Simulation summary

Calculations on cubic O3 Pb1 Sn1 (#221) (on the lattice of PbTiO3) with DFT-PBEsol yield a Poisson's ratio (Hill average) of 0.311, a longitudinal speed of sound in a polycrystal of 6.452 km/s, a transverse speed of sound in a polycrystal of 3.378 km/s and an elastic Debye temperature of 490.6 K.
With PW91, we obtain for zinc-blende AlP (on the lattice of GaP) a Poisson's ratio (Hill average) of 0.247, a longitudinal speed of sound in a polycrystal of 7.862 km/s, a transverse speed of sound in a polycrystal of 4.558 km/s and an elastic Debye temperature of 543.8 K. Experimentally, unstrained AlP (F-43m) has a Debye temperature of 687 K (300 K).